Within hybrid DFT (HSE06), La2N3OTa in Immm is found to have a bulk modulus of 195 GPa.
Within DFT-PBEsol, BiMg2O6Sc in R3 is found to have a bulk modulus of 147 GPa.
Ga2Al2AsSb3 in C2 was studied in MACE-MPA-0 (machine-learned potential), where its bulk modulus equals 53 GPa.
Cu2In3Y3 in P-62m was studied in SevenNet-l3i5 (machine-learned potential), where its bulk modulus equals 65 GPa.